Simulation summary

[r2SCAN meta-GGA] GaAlAu₂SSe₃ (#1), on the lattice of Ag2AlGaSSe3: bulk modulus = 38 GPa
[DFT (PBEsol)] LaCuP (P63/mmc) (remark: without LO-TO splitting): top optical phonon = 318 cm⁻¹
[r2SCAN meta-GGA] SnCoCu₂ (#216), on the lattice of Au2CoSn: mean distance to the nearest neighbour = 2.839 Å, mean distance from the Cu site to its 8 nearest neighbours = 2.839 Å
[MACE-MPA-0 (machine-learned potential)] Hg3P2 (P42/nmc) (remark: without LO-TO splitting): top optical phonon = 320 cm⁻¹
[MACE-MPA-0 (machine-learned potential)] PtPbO₃ (#63), on the lattice of BaPtO3: shear modulus (Hill average) = 30.14 GPa, Young's modulus (Hill average) = 78.40 GPa, Poisson's ratio (Hill average) = 0.301, longitudinal speed of sound in a polycrystal = 3.176 km/s, transverse speed of sound in a polycrystal = 1.696 km/s, elastic Debye temperature = 232.5 K
[DFT (PBEsol)] InCu₄Pt (#187): volume = 13.7 Å³ per atom
[optB88-vdW] Cu₂BaO₂ (#141): theoretical smallest direct gap = 1.301 eV
[SG4] Sn₂In₂Ag₅ (#164), at 0.5 GPa (remark: doubtful: the average over energy may be far from the value at the Fermi level itself, and can even change the other way): density of states within about 0.2 eV of the Fermi level = 0.278 states/eV per atom